DFT results

Formula & Symmetry & Theory & Calculated widest gap near the Fermi level [eV] & Calculated gap between filled and empty levels [eV] \\
\hline
ordered PbSe0.25Te0.75 & #6 & DFT-r2SCAN & 0.505 & 0.505 \\